Calculated properties

[hybrid DFT (HSE06)] K₂C₄O₂S₂·2H₂O (P2₁/c): calculated band gap E_g = 1.98 eV
[hybrid DFT (HSE06)] LiEuGdTe3 (C2/m): calculated band gap E_g = 1.12 eV
[hybrid DFT (HSE06)] PdAsO₄ (Cm): calculated band gap E_g = 1.23 eV
[hybrid DFT (HSE06)] rubidium iron chromium sulfide (RbFeCrS₃) (P2₁/m): calculated band gap E_g = 0.99 eV
[DFT (r2SCAN)] NbWMo2 (Immm): calculated band gap E_g = 0.00 eV
[DFT (r2SCAN)] BiAmO2Cl2 (P4mm): calculated band gap E_g = 0.21 eV
[hybrid DFT (HSE06)] NdGdZn2As2O2 (P4mm) (remark: 4f levels left out): calculated band gap E_g = 1.72 eV
[hybrid DFT (HSE06)] Li6NiO4 (Pmmn): calculated band gap E_g = 3.99 eV
[hybrid DFT (HSE06)] Fr₅AgPoO₂ (P4/mmm): calculated band gap E_g = 1.60 eV
[hybrid DFT (HSE06)] K₂NpSbO₆ (Fm-3m): calculated band gap E_g = 2.10 eV
[hybrid DFT (HSE06)] Ba₄Sb₂O₉ (P6₃/m): calculated band gap E_g = 4.91 eV
[hybrid DFT (HSE06)] barium gadolinium scandium oxide (BaGd₂Sc₂O₇) (P4₂/mnm): calculated band gap E_g = 5.25 eV
[hybrid DFT (HSE06)] vanadium sulfide (V₂S) (P4/nmm): calculated band gap E_g = 0.00 eV
[hybrid DFT (HSE06)] C₄H₅O₃F₃ (C2): calculated band gap E_g = 6.97 eV
[DFT (r2SCAN)] Pt-Cu-Au compound Pt₂Cu₃Au₃ (Immm): calculated band gap E_g = 0.00 eV
[hybrid DFT (HSE06)] BiSb3Se6 (P21/m): calculated band gap E_g = 0.83 eV
[r2SCAN+U] NiReF6 (R-3): calculated band gap E_g = 2.51 eV
[hybrid DFT (HSE06)] strontium magnesium copper germanide (SrMg₂Cu₂Ge₂) (R-3m): calculated band gap E_g = 0.00 eV
[DFT (r2SCAN)] TiCoGe (P-62m): calculated band gap E_g = 0.00 eV
[hybrid DFT (HSE06)] C6H8Li2O10S2 (P-1): calculated band gap E_g = 5.10 eV
[DFT (r2SCAN)] Zr-Zn-Ga compound Zr₂Zn₁₆Ga (R3m): calculated band gap E_g = 0.00 eV
[hybrid DFT (HSE06)] tungsten molybdenum telluride (WMoTe₄) (P-6m2): calculated band gap E_g = 1.20 eV
[hybrid DFT (HSE06)] nickel cobalt sulfide (Ni₂CoS₃) (P3m1): calculated band gap E_g = 0.00 eV
[hybrid DFT (HSE06)] Li3Ti2V2O8 (C2/m): calculated band gap E_g = 0.97 eV